Calculated properties

Sn2Bi2Te5 (Cm); DFT (PBEsol); mean distance d_avg of the 6 nearest atoms from the Sn site: 3.130 Å
Sn6SSe3Te2 (C2/m); DFT (r2SCAN); mean distance d_avg of the 6 nearest atoms from the Sn site: 3.056 Å